Calculated properties

Within r2SCAN + Boltzmann transport with a constant relaxation time, Rh2LaSi2 (I4/mmm, No. 139) (after r2SCAN structural relaxation) (remark: this method missed its lab check on Hall coefficients for a constant mean free path; a component's sign depends on the scattering that is assumed) is found to have an initial slope dρ_H/dB of the ordinary Hall resistivity for B ∥ a at 295 K (negative if electron-like) of 5.49 ×10⁻¹⁰ m³/C, a low-field ordinary Hall coefficient R_H at 295 K for B ∥ c of 2.32 ×10⁻¹⁰ m³/C and an orientation-averaged normal Hall coefficient at 295 K (low field, negative for n-type conduction) of 4.43 ×10⁻¹⁰ m³/C.
Pt3Ge (I4/mcm, No. 140) (after r2SCAN structural relaxation) was studied in r2SCAN+SOC + Boltzmann transport with a constant mean free path (remark: the same calculation in r2SCAN missed its lab check; the lattice has imaginary phonons at 295 K in one or more functionals), where its initial slope dρ_H/dB of the ordinary Hall resistivity for B ∥ a at 295 K (negative if electron-like) equals 42.9 ×10⁻¹⁰ m³/C, its low-field ordinary Hall coefficient R_H at 295 K for B ∥ c equals 21.5 ×10⁻¹⁰ m³/C and its orientation-averaged normal Hall coefficient at 295 K (low field, negative for n-type conduction) equals 35.8 ×10⁻¹⁰ m³/C.